DFT results

Within r2SCAN, triclinic Bi<sub>2</sub>Cu<sub>5</sub>B<sub>4</sub>O<sub>14</sub> in No. 2 (at T = 300 K) is found to have a lattice thermal conductivity of 2.3 W/(m K), an isotopically pure lattice thermal conductivity of 2.4 W/(m K), a lattice thermal conductivity in 100 nm grains of 1.9 W/(m K), a lattice thermal diffusivity of 0.99 mm²/s and a heat capacity weighted anharmonic linewidth percent of frequency of 2.3.

Within r2SCAN, rhombohedral SrZr<sub>4</sub>(AsO<sub>4</sub>)<sub>6</sub> in No. 148 (at T = 300 K) is found to have a lattice thermal conductivity (a) of 1.0 W/(m K), a lattice thermal conductivity (b) of 1.0 W/(m K) and a lattice thermal conductivity (c) of 1.1 W/(m K).

Within r2SCAN, Ca3Sc2Ge3O12 in Ia-3d (at 600 K) is found to have a lattice thermal conductivity of 3.2 W/(m K), a lattice thermal conductivity in 100 nm grains of 2.6 W/(m K) and a lattice thermal diffusivity of 1.0 mm²/s.

Within r²SCAN+U, tetragonal Fr<sub>2</sub>SrV<sub>4</sub>O<sub>12</sub> in No. 123 (at T = 300 K) is found to have a lattice thermal conductivity of 1.3 W/(m K), an isotopically pure lattice thermal conductivity of 1.3 W/(m K), a lattice thermal conductivity in 100 nm grains of 1.2 W/(m K), a lattice thermal diffusivity of 0.79 mm²/s and a heat capacity weighted anharmonic linewidth percent of frequency of 3.6.

monoclinic palladous nitrate (Pd(NO<sub>3</sub>)<sub>2</sub>) in No. 14 (at T = 300 K) was studied in r²SCAN+rVV10, where its lattice thermal conductivity (a) equals 1.7 W/(m K), its lattice thermal conductivity (b) equals 3.5 W/(m K) and its lattice thermal conductivity (c) equals 4.8 W/(m K).

Within r²SCAN+rVV10, monoclinic C<sub>6</sub>H<sub>4</sub>Cl<sub>2</sub>N<sub>2</sub>NiO in No. 13 (at T = 300 K) is found to have a lattice thermal conductivity of 2.3 W/(m K), an isotopically pure lattice thermal conductivity of 2.3 W/(m K), a lattice thermal conductivity in 100 nm grains of 1.9 W/(m K), a lattice thermal diffusivity of 1.3 mm²/s and a heat capacity weighted anharmonic linewidth percent of frequency of 1.3.

Within r2SCAN, benitoite-type TlGe<sub>3</sub>TaO<sub>9</sub> (at T = 300 K) is found to have a lattice thermal conductivity (c) of 1.4 W/(m K).

Within r2SCAN, orthorhombic potassium strontium orthovanadate (KSrVO<sub>4</sub>) in No. 19 (at T = 600 K) is found to have a lattice thermal conductivity (a) of 1.1 W/(m K).

Within r2SCAN, Zr(C2O4)(OH)2 in C2/c (at 300 K) is found to have a lattice thermal conductivity (a) of 9.0 W/(m K), a lattice thermal conductivity (b) of 2.7 W/(m K) and a lattice thermal conductivity (c) of 6.3 W/(m K).

trigonal strontium closo-dodecaborate (SrB<sub>12</sub>H<sub>12</sub>) in No. 159 (at T = 300 K) was studied in r2SCAN, where its lattice thermal conductivity (a) equals 1.6 W/(m K), its lattice thermal conductivity (b) equals 1.6 W/(m K) and its lattice thermal conductivity (c) equals 2.0 W/(m K).

orthorhombic Ca<sub>4</sub>(CN<sub>2</sub>)N<sub>2</sub> in No. 62 (at T = 300 K) was studied in r2SCAN, where its lattice thermal conductivity (a) equals 2.1 W/(m K), its lattice thermal conductivity (b) equals 6.2 W/(m K) and its lattice thermal conductivity (c) equals 1.9 W/(m K).

BaSO4 in Pnma (at 300 K) was studied in r2SCAN, where its lattice thermal conductivity equals 1.1 W/(m K), its isotopically pure lattice thermal conductivity equals 1.1 W/(m K), its lattice thermal conductivity in 100 nm grains equals 0.96 W/(m K), its lattice thermal diffusivity equals 0.55 mm²/s and its heat capacity weighted anharmonic linewidth percent of frequency equals 4.1. Experimentally, it has a thermal conductivity of 1.33 W/(m K) (barite, polycrystal, 298 K).

tetragonal strontium gallium tantalate (Sr<sub>2</sub>GaTaO<sub>6</sub>) in No. 87 (at T = 300 K) was studied in r2SCAN, where its lattice thermal conductivity equals 3.4 W/(m K), its isotopically pure lattice thermal conductivity equals 3.4 W/(m K), its lattice thermal conductivity in 100 nm grains equals 3.3 W/(m K), its lattice thermal diffusivity equals 1.3 mm²/s and its heat capacity weighted anharmonic linewidth percent of frequency equals 4.1.

Within r2SCAN, ZnH2Se2O8 in P21/c (at 300 K) is found to have a lattice thermal conductivity of 1.7 W/(m K), an isotopically pure lattice thermal conductivity of 1.7 W/(m K), a lattice thermal conductivity in 100 nm grains of 1.5 W/(m K), a lattice thermal diffusivity of 0.76 mm²/s and a heat capacity weighted anharmonic linewidth percent of frequency of 3.9.

Within r2SCAN, cubic (H<sub>3</sub>O)<sub>2</sub>KAlF<sub>6</sub> in No. 205 (at T = 300 K) is found to have a lattice thermal conductivity of 1.8 W/(m K), an isotopically pure lattice thermal conductivity of 1.8 W/(m K), a lattice thermal conductivity in 100 nm grains of 1.6 W/(m K), a lattice thermal diffusivity of 0.79 mm²/s and a heat capacity weighted anharmonic linewidth percent of frequency of 3.6.

triclinic InAsO<sub>4</sub>·H<sub>2</sub>O in No. 2 (at T = 300 K) was studied in r2SCAN, where its lattice thermal conductivity (a) equals 4.7 W/(m K), its lattice thermal conductivity (b) equals 5.7 W/(m K) and its lattice thermal conductivity (c) equals 5.2 W/(m K).